{"compound": "TS2 structure on the Y–O cleavage pathway of YF₂(H₂O)-OY(OH)₂(H₂O) (a molecular model of Y₂O₃) reacting with HCl in water", "system": "3 further explicit waters, etchant at 1 mol/L, its parts already together, a path on which the metal first binds the new group; at this point: Y-O breaks", "method": "B3LYP-D4/C-PCM", "internuclear distance of the scissile Y–O bond to the leaving group [Å]": 3.244, "imaginary frequency magnitude [cm^-1]": 82}
{"compound": "YF₂(H₂O)-OY(OH)₂(H₂O) cluster model of Y₂O₃ at the third transition state of yttrium–oxygen bond scission by HF₂⁻ in water", "system": "3 further explicit waters, etchant at 1 mol/L, a path on which the metal first binds the new group; at this point: Y-O breaks", "method": "B3LYP-D4/C-PCM", "internuclear distance of the scissile Y–O bond to the leaving group [Å]": 3.240, "imaginary frequency magnitude [cm^-1]": 74}
{"compound": "gaseous Y(OH)", "system": "name: hydroxoyttrium", "method": "ωB97X-D3(BJ)", "d(Y–O) [Å]": 1.954}
{"compound": "the third transition state in the aqueous cleavage of the Y-O bond of YF2(H2O)-OY(OH)2(H2O) (a cluster model of Y2O3) by F⁻", "system": "3 further explicit waters, etchant at 1 mol/L, a path on which the metal first binds the new group; at this point: Y-O breaks", "method": "B3LYP-D4/C-PCM", "internuclear distance of the scissile Y–O bond to the leaving group [Å]": 2.995, "imaginary frequency magnitude [cm^-1]": 114}
{"compound": "Int2 (Y(OH)F(H₂O)-OY(OH)₂(H₂O) + H₃PO₄, Y–O cleavage, Y₂O₃ cluster model, aq.)", "system": "3 further explicit waters, etchant at 1 mol/L, a path on which the metal first binds the new group; at this point: with the bond whole and a new group other than water on the metal", "method": "B3LYP-D4/C-PCM", "internuclear distance of the scissile Y–O bond to the leaving group [Å]": 2.238}
{"compound": "transition state 2 of the Y(OH)₂(H₂O)-OY(OH)₂(H₂O) + HF₂⁻ reaction in aqueous solution (Y–O scission, cluster model of Y₂O₃)", "system": "3 further explicit waters, etchant at 1 mol/L, a path on which the metal first binds the new group; at this point: Y-F forms", "method": "B3LYP-D4/C-PCM", "internuclear distance of the scissile Y–O bond to the leaving group [Å]": 2.294, "imaginary frequency magnitude [cm^-1]": 113, "internuclear distance of the nascent Y–F bond [Å]": 3.060, "angle between the forming bond and the leaving-group bond [deg]": 72}
{"compound": "second intermediate in the aqueous cleavage of the Y-O bond of Y(OH)2(H2O)-OSi(OH)3 (a cluster model of a silicate of Y) by H2O2 (keeping its O-O bond)", "system": "3 further explicit waters, etchant at 1 mol/L, a path on which the metal first binds the new group; at this point: with the bond whole and a new group other than water on the metal", "method": "B3LYP-D4/C-PCM", "internuclear distance of the scissile Y–O bond to the leaving group [Å]": 2.322}